DFT results

tungsten (W) (space group No. 229), interstitial Br atom (Br_i), most stable site, Br next to 5 W, host W displaced off the lattice sites | r²SCAN | smallest ħω of the three localized Br modes in a rigid host lattice: 20 meV | ħω_2 of Br in the frozen host (ω1 ≤ ω2 ≤ ω3): 46 meV | vibrational quantum hν of Br in a rigid host (stiffest of three modes): 46 meV